Simulation summary

1. (11-20) In5N2P3 surface (space group R3m), 5.8 Å film: r²SCAN electron affinity 4.48 eV
2. (100) TiHfO4 surface (space group C2/m), 5.1 Å film: WC calculated smallest direct gap 2.876 eV
3. MnP2SnS6 (space group C2), two-dimensional structure, 2 layers: rev-vdW-DF2 magnetic moment 0.50 μB per atom
4. Al5ScN6 (space group C2/m): rev-vdW-DF2 (remark: doubtful: it includes the strain energy of another functional's geometry) formation energy -1.53 eV per atom